Simulation summary

In2Ga3P2As3 (space group Imm2, No. 44), (010)-oriented surface, 6.1 Å thick film
functional: GGA-PBEsol
surface energy σ: 0.73 J m⁻²

body-centered cubic potassium metal, (111)-oriented surface, 16.6 Å thick film
functional: GGA-PBEsol
remark: doubtful: it includes the strain energy of another functional's geometry
surface energy σ: 0.15 J m⁻²
observed: K (Im-3m): mean surface energy 0.12 J/m²

zincblende gallium(III) arsenide (space group F-43m, No. 216), (110)-oriented surface, 10.2 Å thick film
functional: optB88-vdW
remark: doubtful: it includes the strain energy of another functional's geometry
surface energy σ: 0.72 J m⁻²
observed: surface energy 0.86 J/m² (zinc-blende, (110) face)

ZrO2 (space group Pca21), (100) surface, 10.6 Å film
functional: MACE-MPA-0 (machine-learned potential)
surface energy σ: 1.03 J m⁻²
observed: ZrO2 (amorphous): mean surface energy 0.5 J/m² (surface in air, drop solution calorimetry)

zinc-blende AlAs (space group F-43m), (110) surface, 12.2 Å film
functional: rSCAN
remark: doubtful: it includes the strain energy of another functional's geometry
surface energy σ: 0.85 J m⁻²

ZrTiSi4 (space group Pmmn, No. 59), (010)-oriented surface, 3.6 Å thick film
functional: PET-OMat-S (machine-learned potential)
surface energy σ: 1.53 J m⁻²

ScAu2 (space group I4/mmm), (100) surface, 8.8 Å film
functional: MACE-MPA-0 (machine-learned potential)
surface energy σ: 1.39 J m⁻²

Nb2As3P (space group Cm, No. 8), (010)-oriented surface, 6.7 Å thick film
functional: PET-OMAD-S (machine-learned potential)
surface energy σ: 1.70 J m⁻²

SnGeO4 (space group Pmn2_1, No. 31), (100)-oriented surface, 6.2 Å thick film
functional: PBEsol+D3(BJ)
remark: doubtful: it includes the strain energy of another functional's geometry
surface energy σ: 1.83 J m⁻²

CoPtSi4 (space group R-3m), (11-20) surface, 5.9 Å film
functional: GGA-PBEsol
remark: doubtful: it includes the strain energy of another functional's geometry
surface energy σ: 1.62 J m⁻²

CrB-type ScSi (space group Cmcm), (001) surface, 9.1 Å film
functional: GGA-PBE
remark: doubtful: it includes the strain energy of another functional's geometry
surface energy σ: 1.36 J m⁻²

BaMn2P2 (space group I4/mmm, No. 139), (101)-oriented surface, 3.6 Å thick film
functional: GGA-PBE
remark: doubtful: it includes the strain energy of another functional's geometry
surface energy σ: 1.05 J m⁻²